Simulation summary

Within harmonic transition-state theory on r²SCAN+rVV10//rev-vdW-DF2, the loss of one H atom from adsorbed CH2CH to the Rh(100) surface, leaving C2H2* and H* (remark: the same calculation in rev-vdW-DF2 missed its lab check on barriers) is found to have a log10 of the forward rate constant in s⁻¹ at 200 °C of 12.8, a log10 of the forward rate constant in s⁻¹ at 300 °C of 12.9, a log10 of the forward rate constant in s⁻¹ at 400 °C of 12.9 and a log10 of the reverse rate constant in s⁻¹ at 300 °C, per site at unit coverages of 6.2.

Within harmonic transition-state theory on RPBE//rev-vdW-DF2, the reaction Ir(EtCp)(cod)* + O* → Ir(cyclo[C(CHCH3)CHCHCHCH])(cod)* + OH* on Ir(211) precovered with 7.7 O per nm² (1.82 nm² cell, cod: 1,5-cyclooctadiene) (remark: may be too fast, as any rise to the separated fragments isn't counted) is found to have a log10 of the forward rate constant in site⁻¹ s⁻¹ at 200 °C and unit coverages of 9.0, a log10 of the forward rate constant in site⁻¹ s⁻¹ at 300 °C and unit coverages of 9.8 and a log10 of the forward rate constant in site⁻¹ s⁻¹ at 400 °C and unit coverages of 10.3.

the reaction (CH3)2NNH2* → N(CH3)2* + NH2* on Ru(0001) precovered with 1.3 dmbd per nm² (1.59 nm² cell, dmbd: 2,3-dimethylbutadiene) was studied in harmonic transition-state theory on optB88-vdW//rev-vdW-DF2 (remark: the same calculation in rev-vdW-DF2 missed its lab check on clean surfaces' barriers; may be too fast, as any rise to the separated fragments isn't counted), where its log10 of the forward rate constant in s⁻¹ at 200 °C equals 9.9, its log10 of the forward rate constant in s⁻¹ at 300 °C equals 10.5 and its log10 of the forward rate constant in s⁻¹ at 400 °C equals 10.9.

Within harmonic transition-state theory on rev-vdW-DF2, the reaction MoH2(EtCp)2* + O* → MoH2(cyclo[C(CHCH3)CHCHCHCH])(EtCp)* + OH* on Mo(110) precovered with 9.1 O per nm² (1.75 nm² cell) (remark: this method missed its lab check on clean surfaces' barriers; an adsorbate's ring lies on the surface, and has nearly left its metal; a lower minimum lies just before the saddle; may be too fast, as any rise to the separated fragments isn't counted) is found to have a log10 of the forward rate constant in site⁻¹ s⁻¹ at 200 °C and unit coverages of -1.3, a log10 of the forward rate constant in site⁻¹ s⁻¹ at 300 °C and unit coverages of 0.9 and a log10 of the forward rate constant in site⁻¹ s⁻¹ at 400 °C and unit coverages of 2.4.